crystal, space group, functional, result
KRhZnH6, "P312, trigonal", r2SCAN, hole mass (in the ab plane) 0.72 m_e; hole mass (along c) 3.7 m_e
Ti6CoRh, I4/mmm, r2SCAN, calculated band gap 0.00 eV
La4Ni3Ge, "Pmm2, orthorhombic", r2SCAN, colour CIELAB (L*) 78; colour CIELAB (a*) 0.00; colour CIELAB (b*) 1; colour CIELAB (C*) 1
AgSb2TeSe3, "R-3m, rhombohedral", r2SCAN+rVV10, nearest neighbours (Ag–Se) 2.56 Å; nearest neighbours (Ag–Te) 2.80 Å; nearest neighbours (Sb–Se) 2.82 Å